orthorhombic CoSi [Pnma], +2.4% biaxial strain in the (001) plane, other dimensions held | HSE06 | lowest optical phonon frequency at Γ (imaginary shown as negative) -238.7 cm⁻¹
rhombohedral ordered Mg0.2Zn0.8S0.8Se0.2 [R3m] | PET-OMat-S (machine-learned potential) | lowest optical phonon frequency at Γ (imaginary shown as negative) 42.45 cm⁻¹
L12 ZrPt3 [Pm-3m] | r2SCAN | lowest optical phonon frequency at Γ (imaginary shown as negative) 112.1 cm⁻¹
orthorhombic MnTi3 [Immm], at 3 GPa | PET-OMAD-S (machine-learned potential) | lowest optical phonon frequency at Γ (imaginary shown as negative) 161.9 cm⁻¹
hexagonal Ca3NSb [P6_3/mmc] | PBEsol | lowest optical phonon frequency at Γ (imaginary shown as negative) 62.14 cm⁻¹
LiInSe2 [P-4m2] | PBEsol | lowest optical phonon frequency at Γ (imaginary shown as negative) 58.19 cm⁻¹
CoAuIn4 [P4/mmm] | r2SCAN | lowest optical phonon frequency at Γ (imaginary shown as negative) 76.68 cm⁻¹
In3BP2Sb2 [Cm] | PET-OMAD-S (machine-learned potential) | lowest optical phonon frequency at Γ (imaginary shown as negative) 33.28 cm⁻¹